r²SCAN run on La2Pd3CuSb4 (space group P-4m2) finished: Im ε_inter at ħω = 3 eV = 12, Im ε_inter at ħω = 5 eV = 8.2
r²SCAN run on MgAu2Ga2 (space group P6_3/mmc) finished: Im ε_inter at ħω = 0.5 eV = 85, Im ε_inter at ħω = 0.75 eV = 31, Im ε_inter at ħω = 1 eV = 16, Im ε_inter at ħω = 1.25 eV = 16, Im ε_inter at ħω = 1.5 eV = 20, Im ε_inter at ħω = 2 eV = 15
r²SCAN run on Sc8CoZn3 (space group P6_3mc) finished: Im ε_inter at ħω = 3 eV = 13, Im ε_inter at ħω = 5 eV = 4.8
r²SCAN run on Sc3Cu2Al4 (space group C2/m) finished: Im ε_inter at ħω = 0.5 eV = 76, Im ε_inter at ħω = 0.75 eV = 38, Im ε_inter at ħω = 1 eV = 29, Im ε_inter at ħω = 1.25 eV = 27, Im ε_inter at ħω = 1.5 eV = 19, Im ε_inter at ħω = 2 eV = 12
r2SCAN+rVV10 run on In9SnTe6 (space group I4/m) finished: Im ε_inter at ħω = 0.5 eV = 12, Im ε_inter at ħω = 0.75 eV = 15, Im ε_inter at ħω = 1 eV = 18, Im ε_inter at ħω = 1.25 eV = 25, Im ε_inter at ħω = 1.5 eV = 35, Im ε_inter at ħω = 2 eV = 41
r²SCAN run on ScAg7Zn5 (space group Imm2) finished: Im ε_inter at ħω = 0.5 eV = 125, Im ε_inter at ħω = 0.75 eV = 82, Im ε_inter at ħω = 1 eV = 48, Im ε_inter at ħω = 1.25 eV = 29, Im ε_inter at ħω = 1.5 eV = 23, Im ε_inter at ħω = 2 eV = 12
r²SCAN run on Ti2AgSn (space group P4/mmm) finished: Im ε_inter at ħω = 3 eV = 11, Im ε_inter at ħω = 5 eV = 11
r²SCAN run on ZrPtGa (space group P-62m) finished: Im ε_inter at ħω = 3 eV = 16, Im ε_inter at ħω = 5 eV = 13